{"compound": "gaseous Cr(CO)4(OH2)⁺", "system": "quartet, cation of: aquatetracarbonylchromium", "method": "r2SCAN-D4//ωB97X-D3(BJ)", "remark": "a ground state's spin is unsure", "Eel(doublet) − Eel(quartet) [eV]": -0.10, "sextet energy relative to the quartet (without ZPE) [eV]": 0.89}